DFT results

We ran r2SCAN+rVV10 on monoclinic Sc$_{4}$NI$_{5}$ [C2/m] and found that its net magnetic moment is 0.0 μB/atom.
When trigonal ZrBi$_{2}$Ba$_{3}$O$_{9}$ [P3c1] is calculated with DFT-r2SCAN, the net magnetic moment is 0.0 μB/atom.
We ran DFT-r2SCAN on cubic InAuY$_{2}$ [Fm-3m] and found that its net magnetic moment is 0.0 μB/atom.
We ran DFT-r2SCAN on tetragonal ScLuS$_{2}$ [P4/mmm] and found that its net magnetic moment is 0.0 μB/atom.
When tetragonal Be$_{2}$Rh [I4/mmm] is calculated with DFT-PBEsol, the net magnetic moment is 0.0 μB/atom.
When cubic AlPtNb$_{6}$ [Pm-3] is calculated with DFT-r2SCAN (remark: the magnetic order is undecided), the net magnetic moment is 0.1 μB/atom.
When rhombohedral Ti$_{4}$CN$_{3}$ [R-3m] is calculated with DFT-r2SCAN, the net magnetic moment is 0.0 μB/atom.
We ran r2SCAN+rVV10 on trigonal AlYI [P-3m1] and found that its net magnetic moment is 0.0 μB/atom.
When CaPtSi [P-6m2] is calculated with DFT-PBEsol, the net magnetic moment is 0.0 μB/atom.
When hexagonal NbSb$_{2}$S$_{2}$ [P-6m2] is calculated with vdW-DF-cx, the net magnetic moment is 0.0 μB/atom.
When orthorhombic AuRb [Cmcm] is calculated with DFT-PBEsol, the net magnetic moment is 0.0 μB/atom.
When KNa2Cu3P2 [R-3m] is calculated with r2SCAN+rVV10, the net magnetic moment is 0.0 μB/atom.
When cubic Na$_{3}$TeCl [Pm-3m] is calculated with r2SCAN+rVV10, the net magnetic moment is 0.0 μB/atom.
When tetragonal BeLi$_{2}$SiS$_{4}$ [I-42m] is calculated with DFT-r2SCAN, the net magnetic moment is 0.0 μB/atom.
We ran r2SCAN+rVV10 on tetragonal GaKH$_{4}$ [I4$_{1}$/amd] and found that its net magnetic moment is 0.0 μB/atom.
We ran DFT-r2SCAN on orthorhombic SnCd$_{2}$O$_{4}$ and found that its net magnetic moment is 0.0 μB/atom.
When tetragonal ZnRaCl$_{4}$ [I4$_{1}$/a] is calculated with r2SCAN+rVV10, the net magnetic moment is 0.0 μB/atom.
We ran DFT-r2SCAN on NaMgPb [P-62m] and found that its net magnetic moment is 0.0 μB/atom.
When tetragonal GaAuGeSe$_{4}$ [I-4] is calculated with r2SCAN+rVV10, the net magnetic moment is 0.0 μB/atom.
We ran r2SCAN+rVV10 on tetragonal In$_{2}$CuCsS$_{4}$ [I-4m2] and found that its net magnetic moment is 0.0 μB/atom.
When hexagonal Sc$_{2}$CI [P6$_{3}$/mmc] is calculated with DFT-r2SCAN, the net magnetic moment is 0.0 μB/atom.
We ran DFT-r2SCAN on tetragonal ordered Hf$_{0.5}$Zr$_{0.5}$F$_{4}$ [P-4] and found that its net magnetic moment is 0.0 μB/atom.
When tetragonal Co$_{2}$YSi$_{2}$ [I4/mmm] is calculated with DFT-r2SCAN, the net magnetic moment is 0.0 μB/atom.
We ran r2SCAN+rVV10 on hexagonal AuSiP [P6$_{3}$mc] and found that its net magnetic moment is 0.0 μB/atom.
When triclinic ClO$_{2}$ [P-1] is calculated with r2SCAN+rVV10, the net magnetic moment is 0.0 μB/atom.
We ran DFT-PBEsol on hexagonal BiPtBa [P6$_{3}$/mmc] and found that its net magnetic moment is 0.0 μB/atom.
We ran DFT-r2SCAN on monoclinic ZrLu$_{2}$F$_{10}$ [P2$_{1}$] and found that its net magnetic moment is 0.0 μB/atom.
We ran DFT-r2SCAN on NaNbO3 [Pnma] and found that its net magnetic moment is 0.0 μB/atom.
When RbNb4O6 [P4/mmm] is calculated with DFT-r2SCAN, the net magnetic moment is 0.0 μB/atom.
We ran r2SCAN+rVV10 on cubic AlTcLu$_{2}$ [Fm-3m] and found that its net magnetic moment is 0.0 μB/atom.
We ran DFT-r2SCAN on Li4MgGa [P6/mmm] and found that its net magnetic moment is 0.0 μB/atom.
We ran r2SCAN+rVV10 on orthorhombic TaGe [Pnma] and found that its net magnetic moment is 0.0 μB/atom.